Calculated properties

CsMnScS3 (Cmcm) / r²SCAN+rVV10 shifted to the HSE06 gap / RI at 589 nm (along a) 2.51 / refractive index n along [010] at λ = 589 nm 2.23 / c-axis refractive index at 589 nm 2.57
Fr2RuBr6 (Fm-3m) / r²SCAN+rVV10 / main component V_zz of the EFG tensor at Br 37.7 ×10²¹ V/m² / Br quadrupolar asymmetry parameter η_Q 0.17 / magnitude of C_Q(Br) 281 MHz / highest zero-field quadrupole resonance frequency of the Br nuclei 141 MHz
orthorhombic La-Pd-Cu compound La4Pd3Cu (#25) / r²SCAN / bulk resistivity times mean free path along the axis where the product is largest 19.3 ×10⁻¹⁶ Ω m²
trigonal CsGe2VBr8 (#147) / r²SCAN+U+rVV10 / NN Ge–Br separation 2.43 Å / NN V–Br separation 2.55 Å / NN Cs–Br separation 3.66 Å
tetragonal Ni-Zn compound Ni4Zn (#87) / r²SCAN / ⟨V_Bader⟩(Ni) 11.0 Å³ / ⟨V_Bader⟩(Zn) 10.5 Å³
Y2Hf2O5Se2 (I4/mmm) / r²SCAN / bulk elastic modulus 123 GPa
SrZn2Al6 (P4/mmm) / r²SCAN / elastic tensor component C11 130 GPa / elastic tensor component C12 30.3 GPa / elastic tensor component C13 48.2 GPa / elastic tensor component C33 127 GPa / elastic tensor component C44 21.4 GPa / elastic tensor component C66 35.4 GPa
rhombohedral EuSn3I8 (europium tin iodide) (#166) / r²SCAN+rVV10 / main component V_zz of the EFG tensor at Eu -0.68 ×10²¹ V/m² / Eu quadrupolar asymmetry parameter η_Q 0.00 / magnitude of C_Q(Eu) 14.8 MHz / highest zero-field quadrupole resonance frequency of the Eu nuclei 4.43 MHz
trigonal FrVMo2O8 (francium vanadium molybdenum oxide) (#164) / r²SCAN+U / magnitude of the V spin magnetic moment with spin-orbit coupling 1.47 μ_B
tetragonal PtB (platinum boride) (#139) / r²SCAN / colour parameter L* 70 / a* coordinate in CIELAB color space 3 / b* -5 / C* (CIELAB color) 6
tetragonal CaPbGeCl6 (#102) / r²SCAN+rVV10 / occupation n_6s per Pb atom 2.0 / centre of gravity of the occupied Pb 6s states with respect to the top of the valence band -6.36 eV / occupation n_6p per Pb atom 1.2 / occupation n_4s per Ge atom 2.0 / centre of gravity of the occupied Ge 4s states with respect to the top of the valence band -5.70 eV / occupation n_4p per Ge atom 1.4
Ba12RhPt5 (C2/m) / r²SCAN+rVV10 / plasma energy 2.20 eV / RMS Fermi velocity 4.47 ×10⁵ m/s / bulk resistivity × electron mean free path 46.4 ×10⁻¹⁶ Ω m² / lowest plasma frequency ω_p 1.71 eV / largest intraband plasma frequency 2.41 eV / ρ_0λ along the best axis 39.7 ×10⁻¹⁶ Ω m²
rhombohedral CsKIBr (#160) / r²SCAN + SOC / spin splitting of the valence band 0.00 meV / conduction-electron spin splitting 0.00 meV
trigonal CsDyVBr6 (cesium dysprosium vanadium bromide) (#149) / r²SCAN+U+rVV10 / electron effective mass in the ab plane 6.5 m0 / electron effective mass along the c axis 12 m0
monoclinic Mn-Cu-Au compound MnCuAu6 (#12) / r²SCAN / ⟨V_Bader⟩(Mn) 11.0 Å³ / ⟨V_Bader⟩(Cu) 11.6 Å³ / ⟨V_Bader⟩(Au) 18.3 Å³
triclinic V4OF11 (#1) / r²SCAN+U shifted to the HSE06 gap / index of refraction at 589 nm for light polarized 42° from the c-axis 1.69 / real part of the refractive index at 589 nm with the electric field 57° off the a axis 1.70 / n(589 nm) at 43° from the b axis 2.04
kagome Fe3Sn2 / r²SCAN / bulk resistivity times mean free path along the axis where the product is largest 22.3 ×10⁻¹⁶ Ω m² / degree of spin polarization of the current 75 %
orthorhombic Ti8CrSb2 (titanium chromium antimonide) (#71), 121Sb Mössbauer effect / r²SCAN / Sb Mössbauer isomer shift with respect to InSb 2.80 mm/s / Sb quadrupole coupling constant -1.98 mm/s / main component V_zz of the EFG tensor at Sb 4.52 ×10²¹ V/m² / Sb quadrupolar asymmetry parameter η_Q 0.62
orthorhombic CsKAs2P (#69) / r²SCAN+rVV10 / calculated energy gap 0.61 eV
filled skutterudite EuRu4Sb12 / r²SCAN / volume per atom 24.0 Å³ per atom
orthorhombic VTc2O9 (vanadium technetium oxide) (#36) / r²SCAN+rVV10 / volume per atom 14.7 Å³ per atom
orthorhombic Ce-In compound CeIn2 (#74) / r²SCAN / real dielectric function ε_1(633 nm) 2.8 / ε_2 at 633 nm 22
La5YAl6 (Immm) / r²SCAN / elastic tensor component C11 107 GPa / elastic tensor component C12 44.8 GPa / elastic tensor component C13 4.6 GPa / elastic tensor component C22 74.7 GPa / elastic tensor component C23 42.3 GPa / elastic tensor component C33 114 GPa
rhombohedral W-Co compound W7Co6 (#166) / r²SCAN / E_form 0.09 eV atom⁻¹
monoclinic Tl6SI2Cl2 (#12) / r²SCAN+rVV10 / occupation n_6s per Tl atom 1.8 / centre of gravity of the occupied Tl 6s states with respect to the top of the valence band -4.44 eV / occupation n_6p per Tl atom 1.0 / occupation n_3p per S atom 4.6 / centre of gravity of the occupied S 3p states with respect to the top of the valence band -1.71 eV / occupation n_5p per I atom 5.2
BaRhSn3 (I4mm) / r²SCAN / ⟨V_Bader⟩(Ba) 26.9 Å³ / ⟨V_Bader⟩(Rh) 24.2 Å³ / ⟨V_Bader⟩(Sn) 27.3 Å³
monoclinic Bi2SnS4 (bismuth tin sulfide) (#12) / r²SCAN+rVV10 / shear modulus G 18.9 GPa / Young's modulus E 49.5 GPa / Poisson's ratio (μ) 0.31 / calculated density 5.80 g/cm3 / bulk modulus −V(∂P/∂V) 42.1 GPa / universal anisotropy factor A_U 0.39
monoclinic K2CuVCl6 (potassium copper vanadium chloride) (#5) / r²SCAN+U+rVV10 / net magnetization 0.20 Bohr magnetons per atom
tetragonal La2Pt4GeSb3 (#115), 121Sb Mössbauer effect / r²SCAN / mean IS (vs. InSb) 1.76 mm/s
orthorhombic BaNi2Ge2 (barium nickel germanide) (#63) / r²SCAN / interband part of Im ε(ω) at a photon energy of 3 eV 8.7 / interband part of Im ε(ω) at a photon energy of 5 eV 6.5
trigonal ZnHfN2 (zinc hafnium nitride) (#156) / r²SCAN / occupation n_3d per Zn atom 9.9 / centre of gravity of the occupied Zn 3d states with respect to the top of the valence band -6.15 eV / occupation n_5d per Hf atom 2.0 / centre of gravity of the occupied Hf 5d states with respect to the top of the valence band -3.62 eV / occupation n_2p per N atom 4.4 / centre of gravity of the occupied N 2p states with respect to the top of the valence band -2.86 eV
hexagonal La-Ir-Pd-Sn compound La3Ir2PdSn3 (#189) / r²SCAN / volume per atom 23.3 Å³ per atom